La<sub>3</sub>Al<sub>3</sub>Ge<sub>2</sub> (lanthanum aluminum germanide) in Cmcm, orthorhombic by r²SCAN => real permittivity ε′ at 633 nm 2.2, optical dielectric constant (imaginary part, 633 nm) 17
antiperovskite CuMn<sub>3</sub>N by r²SCAN => real permittivity ε′ at 633 nm 6.4, optical dielectric constant (imaginary part, 633 nm) 18